Simulation summary

At the transition-state theory on ωB97M-V//r2SCAN+rVV10 level, bis(cyclopentadienyl)dimethylhafnium adsorbed on a full inhibitor layer of acetylacetone (enol) (bound by Hacac + OH* → C5H7O2* + H2O; 3.3 per nm²), less one molecule per cell, on amorphous HfO<sub>2</sub> with 6.7×10¹⁴ OH/cm² (1.19 nm² cell, gas at 10 Pa) (remark: not checked against measurements; one patch of a glass that a learned potential made; with estimated vibrations) shows a log10 of the fractional coverage of physisorbed or chemisorbed intact molecules in equilibrium with the gas at 250 °C, not counting reactions of -7.8. At the r2SCAN+rVV10//rev-vdW-DF2 level, the reaction CCHCHC(C)C* → CCHCHCC* + C* on Ru(0001) (remark: not checked against measurements) shows a reaction energy for separately adsorbed reactants and products of -0.36 eV. According to r2SCAN on r2SCAN+rVV10 geometries, intact adsorbed GaMe3 on TiN(111), with a full layer of O in the places of the next N, and H on one O in three (coverage 1.08 per nm²) (remark: an idealized termination) has a work function of the adsorbate-covered surface of 4.18 eV. According to B3LYP-D4/C-PCM, the intermediate in the aqueous oxidation of the Ge-Si bond of Ge(SiH3)(OH)2-SiH3 (a cluster model of SiGe) by peracetic acid with HF (3 further explicit waters, etchant at 1 mol/L, its parts already together, multistep oxidation; at this point: with the bond whole) has an interatomic distance r(Ge-Si) for the bond to the departing group of 2.449 angstrom. According to r²SCAN, Cu self-diffusion along the Σ5 (001) twist grain boundary in fcc Cu (remark: this method missed its lab check) has an activation enthalpy of diffusion in the [310] direction, including any defect formation enthalpy of 0.81 eV, an activation enthalpy of diffusion in the [-130] direction, including any defect formation enthalpy of 0.83 eV and a change in diffusion activation energy from bulk to boundary (direction of lowest activation energy) of -1.15 eV. At the transition-state theory on optB88-vdW//r2SCAN+rVV10 level, the reaction Mo(C6H6)2 → Mo(C6H6)* + C6H6 at a full inhibitor layer of (dimethylamino)trimethylsilane (bound by SiMe3(NMe2) + H* → SiC3H9* + C2H7N; 2.7 per nm²), less one molecule per cell, on amorphous Al2O3 with 7.2 OH per nm² (1.11 nm² cell, gas at 10 Pa) (remark: not checked against measurements; a structure isn't fully relaxed; from a constrained structure, not a true saddle; one patch of a glass that a learned potential made; the slab has a lower form; the true top may be higher; with estimated vibrations) shows a log₁₀ of the net reaction rate per surface site (s⁻¹) at 150 °C, side reactions ignored of -11.4, a log₁₀ of the net reaction rate per surface site (s⁻¹) at 250 °C, side reactions ignored of -8.0 and a log₁₀ of the net reaction rate per surface site (s⁻¹) at 350 °C, side reactions ignored of -6.2. According to RPBE + transition-state theory with r2SCAN vibrations, Vac<sub>Rh</sub> in Rh<sub>2</sub>Si in #62 (remark: the same calculation in r2SCAN missed its lab check on diffusion in compounds) has a base-10 logarithm of the c-axis defect diffusivity in cm²/s at 300 °C of -13.4. At the r²SCAN level, the O<sub>N</sub>–Si<sub>N</sub> center in beta-trisilicon tetranitride in #176 (charge -2, C1 symmetry, local vibrational mode: the only one, in a phonon gap) (remark: its lab check passed, but had no case like this; may lie within the host's longitudinal optical band) shows a wave number within the harmonic approximation of 754 1/cm. According to LAK + Boltzmann transport with a constant mean free path, A15 V<sub>3</sub>Ir in #223 (r2SCAN structure) (remark: not checked against measurements) has a transverse orbital magnetoresistance ratio averaged over three axes for field times mean free path of 100 T nm of 1.5 %, a transverse orbital magnetoresistance ratio averaged over three axes for field times mean free path of 1000 T nm of 44 %, a longitudinal orbital MR ratio [ρ(B) − ρ(0)]/ρ(0) at Bℓ = 100 T nm, three-axis mean of 0.17 % and a longitudinal orbital MR ratio [ρ(B) − ρ(0)]/ρ(0) at Bℓ = 1000 T nm, three-axis mean of 3.3 %. At the ωB97M-V//PBE0-D3(BJ) level, the gas-phase reaction Te(vinyl)2 → TeH(vinyl) + C2H2 (remark: not checked against measurements) shows a reaction enthalpy at 298 K of 146.6 kJ/mol, a Gibbs free energy of reaction at 298 K and 1 bar of 102 kJ/mol, a Gibbs free energy of reaction at 500 K and 1 bar of 71 kJ/mol and a Gibbs free energy of reaction at 700 K and 1 bar of 39 kJ/mol. According to PBEsol on HSE06 geometries, a vacancy of O in rutile TiO2 in P42/mnm (charge +1, spin 1/2, about Cs symmetry, nucleus: Ti with 6 O at 1.99 to 2.05 Å, with the most spin) (remark: not checked against measurements; the defect's images may have set the spin's place; its structure isn't quite that of the measured centre) has an e²qQ/h of ⁴⁷Ti of 13.9 MHz. According to HSE06 on r2SCAN+rVV10 geometries, the polar Pca2₁ phase of HfO<sub>2</sub> with 50 cat.% Zr (stress-free, one quasi-random Hf16Zr16O64 cell, uniform polarization reversal with oxygen crossing the cation planes, through Pbcm) has a calculated band gap E<sub>g</sub> (at the transition state) of 5.67 eV. At the harmonic transition-state theory on RPBE//rev-vdW-DF2 level, SiCl<sub>3</sub>F* → SiCl<sub>2</sub>F* + Cl* on Ni/Si-terminated NiSi(111) shows a log₁₀(k_−1/s⁻¹), reverse step, per site with θ = 1 for each reacting adsorbate, T = 300 °C of -5.1 and a log10 γ at 300 °C, γ = reaction probability per gas-surface collision of -12.7. According to rev-vdW-DF2, *Ru(CH₃)F₄ → *RuF₄ + *CH₃ on the Al-terminated (100) facet of RuAl (remark: this method puts whole depositions too far uphill) has a reaction energy for separately adsorbed reactants and products of -0.28 eV. According to PBEsol + defect scattering theory, Vac<sub>Si</sub> in ZrSi (zirconium monosilicide) in #63 (remark: not checked against measurements; may not be converged with the cell's size) has an average residual resistivity per at.% over crystal directions, dilute limit of 34.7 μΩ cm per at.%. At the r2SCAN+rVV10 level, Y-doped wurtzite AlN with Y on 33.3% of cation sites ((0001) film at -3% biaxial strain, one quasi-random Al32Y16N48 cell, single domain) shows a frozen-ion piezoelectric stress coefficient e33 of -0.69 C/m², an ionic contribution to the piezoelectric coefficient e33 of 2.03 C/m² and a C33 (clamped-ion) of 390 GPa. At the rev-vdW-DF2 level, the reaction Ru(dmbd)* → Ru(CH3C(CH)C(CH2)CH3)* + H* on Ru/Si-terminated CsCl-type RuSi(110) (dmbd: 2,3-dimethylbutadiene) (remark: this method puts whole depositions too far uphill) shows a reaction energy for separately adsorbed reactants and products of 0.60 eV. At the r2SCAN with semicore states level, an O atom (bonded to 1 In and 2 Ga at 1.84 to 2.10 Å) in low-density amorphous InGaZnO<sub>4</sub> (5.24 g/cm³) (defect-free, quenched sample 7) (remark: such values missed their lab check; a learned potential made the glass) shows a ¹⁷O quadrupolar coupling constant C_Q of 4.82 MHz. At the HSE06 + Boltzmann transport with a constant mean free path level, La<sub>4</sub>B<sub>2</sub>CI<sub>5</sub> in #12 (r2SCAN structure, axes b < c < a) (remark: not checked against measurements; without dispersion, so weakly bound layers or chains may lie too far apart) shows a transverse orbital magnetoresistance ratio averaged over three axes for field times mean free path of 100 T nm of 1.6 %, a transverse orbital magnetoresistance ratio averaged over three axes for field times mean free path of 1000 T nm of 130 %, a longitudinal orbital MR ratio [ρ(B) − ρ(0)]/ρ(0) at Bℓ = 100 T nm, three-axis mean of 1.4 % and a longitudinal orbital MR ratio [ρ(B) − ρ(0)]/ρ(0) at Bℓ = 1000 T nm, three-axis mean of 58 %. At the PBEsol level, polar orthorhombic HfO<sub>2</sub> (No. 29) with Sr on 6.25% of cation sites, filling adjacent cation planes perpendicular to the b axis one after another, and compensating vacancies on 3.12% of O sites (stress-free, Hf30Sr2O62 cell, single domain, axis 1 the long one and 3 along the polarization as counted from fluorite) (remark: not checked against measurements) shows a second-order elastic constant C44 of 84 GPa, a second-order elastic constant C55 of 71 GPa and a second-order elastic constant C66 of 106 GPa. At the HSE06 on r2SCAN+rVV10 geometries level, an M-phase (P21/c) ZrO<sub>2</sub> (100) film with 6 layers of metal ions and vacuum on both sides (1×2 cell, bare) (remark: not checked against measurements; the k-mesh can miss a band edge) shows a VBM depth below the mean vacuum level of the two faces of 8.25 eV, an EA (average of both surfaces) of 3.26 eV and a calculated band gap E<sub>g</sub> (counting any surface states) of 4.99 eV. At the CCSD(T)//ωB97X-D3(BJ) level, the gas-phase electron-impact dissociative ionization e + RhH(PF<sub>3</sub>) → Rh(PF<sub>3</sub>)⁺ + H + 2e (remark: not checked against measurements) shows a 0 K thermochemical threshold energy of 10.74 eV. At the r2SCAN+rVV10 level, P21/c Hf<sub>0.5</sub>Zr<sub>0.5</sub>O<sub>2</sub> with 3.12% of the cations replaced by Pb, charge-balanced by O vacancies at 1.56% site concentration (stress-free, one quasi-random Zr16Hf15PbO63 cell) shows an angle between the a and c axes of the monoclinic cell (β) of 98.9 degrees and a volume per cation site of 34.71 Å3. At the scalar-relativistic r2SCAN level, a neutral O atom interacting with a neutral Ba atom in vacuum (lowest electronic state found, classical scattering by the repulsive part of the potential, by centre-of-mass energy) (remark: not checked against measurements) shows a momentum-transfer cross section at 100 eV of 3.09 Å², a momentum-transfer cross section at 300 eV of 1.92 Å², a momentum-transfer cross section at 1000 eV of 0.936 Å² and a momentum-transfer cross section at 3000 eV of 0.430 Å².